Calculated properties

DFT (r2SCAN) predicts that CrRhNi$_{2}$ [#22] (-2.4% biaxial strain in the (001) plane) has a power reflection coefficient at 589 nm of 65.23 %, an index of refraction at 589 nm of 2.910, a k (589 nm) of 4.265, an index of refraction at 193 nm of 0.900 and a k (193 nm) of 2.222.